Computed values

* Ni4 Ti3(10-11) slab [R-3], terminated by a half layer of Ni over Ni and Ti: r²SCAN γ_surf 2.36 J/m^2
* Gd1 H1 O5 S1(001) slab [P2_1/c], terminated by O over H, 2 O and S: r²SCAN γ_surf 0.68 J/m^2
* B8 aluminum phosphide(10-10) slab, terminated by P over 2 Al: r²SCAN γ_surf 1.18 J/m^2
* Co1 Mo1 O6 Te1(001) slab [P2_12_12], terminated by 2 O over Mo: r²SCAN+U+rVV10 γ_surf 0.28 J/m^2
* LiSrP3O9 [P-1], (010) surface, ending in O over O, O and P: r²SCAN γ_surf 0.51 J/m^2
* Cr3 Ga2 V3(01-12) slab [R32], terminated by a half layer of Ga over VCr: r²SCAN γ_surf 2.35 J/m^2
* Th1 Zn4(001) slab [I4/mmm], terminated by a half layer of Zn over Zn: r²SCAN γ_surf 1.57 J/m^2
* CoPO3F·3H2O(11-1) slab [P-1], terminated by 2 O over 2 H: r²SCAN+U+rVV10 γ_surf 0.46 J/m^2
* YAlO3 [Pnma], (110) surface, ending in O over half a plane of O and Y: r²SCAN γ_surf 1.97 J/m^2
* Ba3Zn3(TeO6)(PO4)2 [P321], (10-10) surface, ending in O over Ba: r²SCAN γ_surf 0.64 J/m^2
* Fe4 Si7 Ta4(101) slab [I4/mmm], terminated by a half layer of Ta2Si2 over 2 Fe: r²SCAN γ_surf 2.43 J/m^2
* Au3 Ga4 Sr1(001) slab [P4/mmm], terminated by a half layer of Sr over Au: r²SCAN γ_surf 1.02 J/m^2